Simulation summary

DFT (r2SCAN) gives Al2B4As3Sb3 in No. 156 a lowest optical phonon at the zone centre (negative if imaginary) of 53.04 cm⁻¹.
rVV10 gives HfPt2S5Se in No. 156 a lowest optical phonon at the zone centre (negative if imaginary) of 22.67 cm⁻¹.
DFT (PBEsol) gives Zn2HfO4 in C2/m (+0.5% biaxial strain in the (010) plane) a lowest optical phonon at the zone centre (negative if imaginary) of 80.64 cm⁻¹.
DFT (r2SCAN) predicts that HfAuCu4 in F-43m (at 2 GPa) has a lowest optical phonon at the zone centre (negative if imaginary) of 105.6 cm⁻¹.
DFT (PBEsol) predicts that Cu2MnSiSe4 in No. 121 has a lowest optical phonon at the zone centre (negative if imaginary) of 50.05 cm⁻¹.
PET-OMat-S (machine-learned potential) predicts that GaAl3As2BiSb in No. 8 has a lowest optical phonon at the zone centre (negative if imaginary) of 42.42 cm⁻¹.
r²SCAN+D3(BJ) gives ordered Sr0.5Ca0.5I0.25Br1.75 in No. 8 a lowest optical phonon at the zone centre (negative if imaginary) of 29.11 cm⁻¹.
DFT (r2SCAN) predicts that CsCdInBr2Cl4 in No. 5 has a lowest optical phonon at the zone centre (negative if imaginary) of 36.99 cm⁻¹, a mean electronic relative permittivity of 2.727 and a long-wavelength refractive index (mean over directions) of 1.651.
PET-OMat-S (machine-learned potential) predicts that Ba2AuAs in No. 225 (same cell size and shape as Ba2AuSb) has a lowest optical phonon at the zone centre (negative if imaginary) of 39.10 cm⁻¹.
DFT (r2SCAN) gives ordered Sn0.25Si0.75O2 in No. 10 a lowest optical phonon at the zone centre (negative if imaginary) of 180.6 cm⁻¹, a mean lattice thermal conductivity at 300 K of 31.66 W/(m K) and a mean lattice thermal conductivity at 300 K with a single isotope of each element of 32.63 W/(m K).
DFT (PBEsol) predicts that NaLaSn2O6 in No. 146 (same cell size and shape as NaLaTi2O6) has a lowest optical phonon at the zone centre (negative if imaginary) of -36.17 cm⁻¹.
DFT (r2SCAN) predicts that Zn8Se3Te5 in P3m1 has a lowest optical phonon at the zone centre (negative if imaginary) of 22.23 cm⁻¹, a mean lattice thermal conductivity at 300 K of 9.006 W/(m K), a lattice thermal conductivity across the c axis at 300 K of 9.724 W/(m K), a lattice thermal conductivity along the c axis at 300 K of 7.569 W/(m K) and a mean lattice thermal conductivity at 300 K with a single isotope of each element of 9.357 W/(m K).
HSE12s predicts that TaGe2 in P6222 (at 5 GPa) has a lowest optical phonon at the zone centre (negative if imaginary) of 71.43 cm⁻¹.
HISS gives Ca2Cu3Si in No. 166 a lowest optical phonon at the zone centre (negative if imaginary) of 94.85 cm⁻¹.
DFT (PBEsol) predicts that rock-salt CdS in Fm-3m (+4.5% uniaxial strain along [001], other dimensions held) has a lowest optical phonon at the zone centre (negative if imaginary) of -25.32 cm⁻¹.
PET-OMat-S (machine-learned potential) gives Sr2MnSnO6 in No. 87 (+2.4% equibiaxial strain in (001)) a lowest optical phonon at the zone centre (negative if imaginary) of -97.49 cm⁻¹.
DFT (PBEsol) gives Sc6YInO12 in No. 148 a lowest optical phonon at the zone centre (negative if imaginary) of 110.4 cm⁻¹, a mean electronic relative permittivity of 4.571, a long-wavelength refractive index (mean over directions) of 2.138 and a birefringence (extraordinary less ordinary index) of 0.001.
DFT (PBEsol) gives Sc2AlN in No. 194 a lowest optical phonon at the zone centre (negative if imaginary) of 82.12 cm⁻¹, a resistivity from phonons at 300 K (in the basal plane) of 20.19 μΩ cm, a resistivity from phonons at 300 K (along c) of 86.76 μΩ cm, an electron-phonon coupling constant λ of 0.439 and an electrons' mean free path at 300 K of 4.902 nm.
hybrid DFT (HSE06) gives L12 VPt3 (+2% [111] uniaxial strain) a lowest optical phonon at the zone centre (negative if imaginary) of 114.9 cm⁻¹.
HSE12s gives LaPtGe3 in No. 107 a lowest optical phonon at the zone centre (negative if imaginary) of 79.64 cm⁻¹.
rVV10 predicts that AgHS in No. 39 (+0.75% equibiaxial strain in (100)) has a lowest optical phonon at the zone centre (negative if imaginary) of 46.38 cm⁻¹.
DFT (PBEsol) gives TaMoN in No. 129 a lowest optical phonon at the zone centre (negative if imaginary) of 111.9 cm⁻¹.
DFT (PBEsol) gives TiNbP2 in No. 164 (same cell size and shape as TiWP2) a lowest optical phonon at the zone centre (negative if imaginary) of 226.5 cm⁻¹, a resistivity from phonons at 300 K (in the basal plane) of 26.18 μΩ cm, a resistivity from phonons at 300 K (along c) of 23.03 μΩ cm, an electron-phonon coupling constant λ of 0.449 and an electrons' mean free path at 300 K of 4.838 nm.
r²SCAN+D3(BJ) predicts that MoBr6 in No. 162 (at 4.5 gigapascals) has a lowest optical phonon at the zone centre (negative if imaginary) of 69.25 cm⁻¹.